GGA-PBEsol run on AlCl6Rh, Pt substitutional on Rh (PtRh) in a sheet, 1 in 4 finished: substitution energy = 1.37 eV